DFT results

Pb2NiWO6 (space group Fm-3m); PBE0; calculated VBM–CBM gap: 4.52 eV
GeC, sheet, +1.6% uniaxial strain along a shortest lattice vector; HSEsol; calculated VBM–CBM gap: 2.80 eV
aluminum oxide (space group R3m); GLLB-SC; calculated VBM–CBM gap: 7.06 eV [lab value: Al2O3 (sapphire, R-3c): band gap = 9.0 eV]
3R-tungsten disulfide, +2% uniaxial strain along [0001]; HSE06@PBE; calculated VBM–CBM gap: 1.46 eV [lab value: unstrained WS2 (3R, R3m): optical gap = 2.07 eV]
AlBN₂ (space group P6̄m2); PBE+D3(BJ); calculated VBM–CBM gap: 2.30 eV
Nb₂RuVO₈ (space group Immm), -2% biaxial strain in the (001) plane; PBEsol (remark: doubtful); calculated VBM–CBM gap: 0.00 eV
Li₅In₃O₄ (space group C2/m); PBEsol; calculated VBM–CBM gap: 0.00 eV
Zr₃HfSe₈ (space group P4̄3m); PBE; calculated VBM–CBM gap: 0.51 eV
chromium trioxide (space group Ama2), +1.5% uniaxial strain along [001], other dimensions held; HSE06 (remark: doubtful: the step to a band edge, which was taken from another method's bands, may not hold here); calculated VBM–CBM gap: 3.27 eV [lab value: unstrained CrO3 (Ama2): optical gap = 2.0 eV]
Ti₂LaKO₆ (space group P4/mmm); HSEsol; calculated VBM–CBM gap: 3.23 eV
In6Ga2Te7S (space group Amm2), +2% uniaxial strain along [100]; PBE; calculated VBM–CBM gap: 0.00 eV
Al₃InN₄ (space group Cm), +3% uniaxial strain along [010], other dimensions held; HSE06@PBE; calculated VBM–CBM gap: 3.41 eV